Simulation summary

Formula; Space group; Case; Method; Remark; Result
Ti4Ni7Ge6; Im-3m, no. 229; -; LDA (VWN); -; density of states within about 0.4 eV of the Fermi energy 0.893 states/eV per atom
Hf3Ta2S3Se7; P3m1; -; rVV10; -; density of states within about 0.4 eV of the Fermi energy 0.350 states/eV per atom
Sr2Pd4CuGe3; P-4m2, no. 115; -; HSEsol; -; density of states within about 0.4 eV of the Fermi energy 0.436 states/eV per atom
ordered NiSi0.5Ge0.5; P2_1, no. 4; -; HSE06; -; density of states within about 0.4 eV of the Fermi energy 0.265 states/eV per atom
BaSc2Ni9; R-3m, no. 166; lutetium substitutional on scandium, 12.5% Lu; r2SCAN; -; "density of states within about 0.4 eV of the Fermi energy 0.878 states/eV per atom; spin polarisation near the Fermi level -37.69 %; largest atomic spin magnetic moment 0.352 μ_B"
Sc2SiTe; R-3m; -; PBEsol; -; density of states within about 0.4 eV of the Fermi energy 0.278 states/eV per atom
CaMgSn6; P4/mmm, no. 123; neutral calcium-on-magnesium antisite, 32-atom cell; PBEsol; -; density of states within about 0.4 eV of the Fermi energy 0.444 states/eV per atom
Ag4Al5; C2/m, no. 12; neutral silver-site vacancy (next to 4 Ag and 8 Al), 27-atom cell; PBEsol; -; density of states within about 0.4 eV of the Fermi energy 0.308 states/eV per atom
TaMnB4; P6/mmm, no. 191; neutral boron-on-manganese antisite, 48-atom cell; LDA; -; "density of states within about 0.4 eV of the Fermi energy 0.344 states/eV per atom; spin polarisation near the Fermi level -7.18 %; largest atomic spin magnetic moment 2.103 μ_B"
Ti5Si; Cmmm; -; HSE06; -; density of states within about 0.4 eV of the Fermi energy 0.690 states/eV per atom
Co2Zr2TiGe4; Cm, no. 8; -; r2SCAN; -; "density of states within about 0.4 eV of the Fermi energy 0.601 states/eV per atom; enthalpy of mixing ΔH_mix from the C2/m end members Co2Ti3Ge4 and Co2Zr3Ge4 -8.652 meV/atom"
UNiGa5; P4/mmm; -; HSE06; not the ground state; "density of states within about 0.4 eV of the Fermi energy 0.317 states/eV per atom; spin polarisation near the Fermi level -7.87 %; largest atomic spin magnetic moment 1.860 μ_B"
Sc6SiAs2Se3; C2/m, no. 12; neutral arsenic-site vacancy, 36-atom cell; HSE06; -; density of states within about 0.4 eV of the Fermi energy 0.302 states/eV per atom
TiAg2Cu3Al4; Cm, no. 8; lithium substitutional on silver (13-fold site), 1 in 6; HSE06; -; density of states within about 0.4 eV of the Fermi energy 0.357 states/eV per atom
CoPt3Se8; R-3m; Pd substituting for Pt, 8.33% Pd; LDA; -; density of states within about 0.4 eV of the Fermi energy 0.431 states/eV per atom
Hf6NbSn2; P31m, no. 157; neutral hafnium-site vacancy (11-fold site), 27-atom cell; r2SCAN; -; density of states within about 0.4 eV of the Fermi energy 0.714 states/eV per atom
WTi2IrO8; Cmm2, no. 35; neutral oxygen-site vacancy (site 4 of 4), 24-atom cell; optB88-vdW; -; density of states within about 0.4 eV of the Fermi energy 0.174 states/eV per atom
ordered Sn0.5Si2.5C; Pmm2, no. 25; -; HSE06; -; density of states within about 0.4 eV of the Fermi energy 0.214 states/eV per atom
Si4CSn2Ge; Cm, no. 8; -; LDA; -; density of states within about 0.4 eV of the Fermi energy 0.190 states/eV per atom
PtNi3Zn4; Pmmm; neutral H interstitial, 32-atom cell; PBEsol; -; density of states within about 0.4 eV of the Fermi energy 0.323 states/eV per atom
Hf3ZrS7Te; Pm, no. 6; -; MGGAC; doubtful: the average over energy may be far from the value at the Fermi level itself, and can even change the other way; density of states within about 0.4 eV of the Fermi energy 0.089 states/eV per atom
Hf3Zr2C2N3; C2/m, no. 12; -; r2SCAN+SOC; -; density of states within about 0.4 eV of the Fermi energy 0.215 states/eV per atom
Ba2CoAgN; P4/mmm, no. 123; zinc substitutional on cobalt, 1 in 6; HSE06; -; density of states within about 0.4 eV of the Fermi energy 0.406 states/eV per atom
Mg6ZnIn2; P-62m; -; HSEsol; -; density of states within about 0.4 eV of the Fermi energy 0.344 states/eV per atom